Calculated properties

Calculations on the Va<sub>Si</sub>–Ga<sub>Si</sub> pair in diamond cubic elemental silicon [Fd-3m] (charge 0, spin 1/2, about Cs symmetry, nucleus: Si with 3 Si at 2.37 to 2.44 Å, 3.73 Å from the atom with the most spin, mean of 2 alike) with hybrid DFT (HSE06) (remark: the isotropic part lacks core polarization) yield a ²⁹Si HFC A<sub>xx</sub> (principal value of smallest magnitude) of -53.1 MHz, a median-magnitude eigenvalue of A(²⁹Si) of -55.0 MHz and a ²⁹Si principal hyperfine coupling constant of largest magnitude of -66.1 MHz. With hybrid DFT (HSE06), we obtain for a N<sub>O</sub> center in zircon-type ZrSiO<sub>4</sub> (charge 0, spin 1/2, about Cs symmetry, nucleus: Si with 3 O at 1.62 Å and 1 N at 1.71 Å, 1.71 Å from the atom with the most spin) (remark: the isotropic part lacks core polarization) a ²⁹Si HFC A<sub>xx</sub> (principal value of smallest magnitude) of 32.4 MHz, a median-magnitude eigenvalue of A(²⁹Si) of 33.2 MHz and a ²⁹Si principal hyperfine coupling constant of largest magnitude of 35.9 MHz. Calculations on the C<sub>i</sub>–P<sub>Si</sub> pair in 4H-carborundum (4H polytype, charge +1, spin 1, on the hexagonal site of Si, about Cs symmetry, nucleus: Si with 4 C at 1.82 to 1.90 Å, 2.56 Å from the atom with the most spin) with hybrid DFT (HSE06) (remark: the isotropic part lacks core polarization) yield a ²⁹Si HFC A<sub>xx</sub> (principal value of smallest magnitude) of -23.3 MHz, a median-magnitude eigenvalue of A(²⁹Si) of -23.5 MHz and a ²⁹Si principal hyperfine coupling constant of largest magnitude of -31.6 MHz. Calculations on a Sc<sub>Si</sub> center in alpha-quartz silicon dioxide (charge 0, spin 1/2, about C1 symmetry, nucleus: Si with 4 O at 1.60 to 1.63 Å, 3.47 Å from the atom with the most spin) with hybrid DFT (HSE06) (remark: HSE06, which gave the structure, may spread the hole too far; the isotropic part lacks core polarization) yield a ²⁹Si HFC A<sub>xx</sub> (principal value of smallest magnitude) of 2.21 MHz, a median-magnitude eigenvalue of A(²⁹Si) of 3.44 MHz and a ²⁹Si principal hyperfine coupling constant of largest magnitude of 3.58 MHz. Calculations on F on O's site next to a vacancy of Si in Si2N2O [Cmc21] (charge -1, spin 1, about C1 symmetry, nucleus: Si with 1 O at 1.62 Å and 3 N at 1.68 to 1.74 Å, 1.68 Å from the atom with the most spin) with hybrid DFT (HSE06) (remark: the isotropic part lacks core polarization) yield a ²⁹Si HFC A<sub>xx</sub> (principal value of smallest magnitude) of 12.9 MHz, a median-magnitude eigenvalue of A(²⁹Si) of 16.8 MHz and a ²⁹Si principal hyperfine coupling constant of largest magnitude of 17.0 MHz. Calculations on interstitial C in β-Si3N4 [P63/m] (charge -1, spin 1/2, about Cs symmetry, nucleus: Si with 4 N at 1.73 to 1.74 Å, 4.8 Å from the atom with the most spin, mean of 2 alike) with hybrid DFT (HSE06) (remark: the isotropic part lacks core polarization) yield a ²⁹Si HFC A<sub>xx</sub> (principal value of smallest magnitude) of -2.39 MHz, a median-magnitude eigenvalue of A(²⁹Si) of -2.57 MHz and a ²⁹Si principal hyperfine coupling constant of largest magnitude of -3.25 MHz. Calculations on the H<sub>i</sub>–Va<sub>Hf</sub> pair in hafnium orthosilicate [I4<sub>1</sub>/amd] (charge 0, spin 1/2, about C1 symmetry, nucleus: Si with 4 O at 1.60 to 1.70 Å, 1.7 Å from the atom with the most spin) with hybrid DFT (HSE06) (remark: this charge is never the stable one; the isotropic part lacks core polarization) yield a ²⁹Si HFC A<sub>xx</sub> (principal value of smallest magnitude) of 30.5 MHz, a median-magnitude eigenvalue of A(²⁹Si) of 33.1 MHz and a ²⁹Si principal hyperfine coupling constant of largest magnitude of 34.0 MHz.